[r2SCAN + T-matrix and Boltzmann transport] 4H-silicon carbide (space group P6₃mc, hexagonal), indium incorporated on the silicon sublattice (In_Si), 4H polytype, Si(h) site, q = -1, no phonon-carrier scattering, defect concentration 1×10²⁰ cm⁻³, directionally averaged (remark: this method missed its lab check on dopants that give free carriers; the defect's scattering is probably a little low): lattice thermal conductivity κL at 200 K = 253 W/(m·K), lattice thermal conductivity κL at 400 K = 127 W/(m·K), lattice thermal conductivity κL at 600 K = 88.1 W/(m·K)
[PBEsol (partly with r2SCAN force constants) + T-matrix and Boltzmann transport] ZnInGaO4 (space group R3m), Zr on Ga's site, ordered model, charge +1, no free-carrier scattering, 1e20 defects/cm³, averaged over directions (remark: the same calculation in r2SCAN missed its lab check on dopants that give free carriers; the defect's scattering is probably a little low; the real, disordered material conducts heat much less well): lattice thermal conductivity κL at 200 K = 37.5 W/(m·K), lattice thermal conductivity κL at 400 K = 15.6 W/(m·K), lattice thermal conductivity κL at 600 K = 9.75 W/(m·K)